DFT results

Formula	Space group	Case	Functional	Remark	Result
monoclinic ZrO2	-	Vac_O-Nb_Zr pair, charge -2, spin 1/2, on the O site with 4 Zr at a mean 2.21 Å, about C1 symmetry, nucleus: Zr with 6 O at 2.08 to 2.26 Å, 3.2 Å from the atom with the most spin	HSE06 hybrid DFT	not checked against measurements	CQ(⁹¹Zr) -27.8 MHz; asymmetry parameter η 0.55
ordered Hf0.5Zr0.5O2	#7	Vac_O-W_Hf pair, polar orthorhombic phase, Hf and Zr in alternate (001) planes, charge +1, spin 1/2, on the O site with 2 Hf and 2 Zr at a mean 2.19 Å, about C1 symmetry, nucleus: Zr with 7 O at 2.02 to 2.27 Å, 3.44 Å from the atom with the most spin	DD-PBE0 on HSE06 geometries	not checked against measurements; the sign means little, as η is near 1	CQ(⁹¹Zr) -20.0 MHz
zircon (ZrSiO4)	-	Vac_Si-Vac_O pair, charge -1, spin 1/2, about C1 symmetry, nucleus: Zr with 8 O at 2.00 to 2.40 Å, 2.15 Å from the atom with the most spin	r²SCAN on HSE06 geometries	this charge is never the stable one	CQ(⁹¹Zr) 14.1 MHz; local spin population from Voronoi analysis -0.007 electrons
α-Al2O3	#167	Zr_Al-Hf_Al pair, charge -1, spin 1/2, about C1 symmetry, nucleus: Zr with 6 O at 2.08 to 2.23 Å, part of the defect and with the most spin	PBEsol on HSE06 geometries	not checked against measurements	CQ(⁹¹Zr) 35.7 MHz
w-AlN	-	Zr_Al-O_N pair, charge 0, spin 1, about Cs symmetry, nucleus: Zr with 4 N at 2.10 to 2.69 Å and 1 O at 2.21 Å, part of the defect and with the most spin	HSE06 hybrid DFT	not checked against measurements; the ground state is unsure	CQ(⁹¹Zr) -11.7 MHz; asymmetry parameter η 0.08
baddeleyite-type HfO2	-	Zr_Hf-Y_Hf pair, charge 0, spin 1/2, about C1 symmetry, nucleus: Zr with 7 O at 1.99 to 2.26 Å, part of the defect, 3.72 Å from the atom with the most spin	DD-PBE0 on HSE06 geometries	the sign means little, as η is near 1	CQ(⁹¹Zr) -28.6 MHz
A-La2O3	-	Vac_O-Zr_La pair, charge +2, spin 1/2, on the O site with 4 La at a mean 2.39 Å, about C3v symmetry, nucleus: Zr with 6 O at 2.14 to 2.18 Å, part of the defect, 4.04 Å from the atom with the most spin	PBEsol on HSE06 geometries	not checked against measurements	CQ(⁹¹Zr) -34.0 MHz